With r2SCAN meta-GGA, we obtain for MnCoP (Pnma) an elastic constant (C44) of 131 GPa, an elastic constant (C55) of 121 GPa and an elastic constant (C66) of 116 GPa.

Calculations on BaCsPSe4 (P21/m, #11) with r2SCAN+rVV10 yield a quadrupole coupling size (Ba) of 36.1 MHz, a highest NQR line (Ba) of 18.5 MHz, a field gradient Vzz (P) of 1.29 ×10²¹ V/m² and a field gradient's asymmetry (P) of 0.23.

With r2SCAN meta-GGA, we obtain for AgMg2O6W (P21/c, #14) an electron effective mass of 2.40 m_e.

With r2SCAN+rVV10, we obtain for Sr2Ag3AuSb4 (P-4m2) a states at the Fermi level per eV per atom of its element (Sr 4d) of 0.16, a states at the Fermi level per eV per atom of its element (Ag 4d) of 0.068, a states at the Fermi level per eV per atom of its element (Au 5d) of 0.11, a states at the Fermi level per eV per atom of its element (Sb 5s) of 0.034 and a states at the Fermi level per eV per atom of its element (Sb 5p) of 0.42.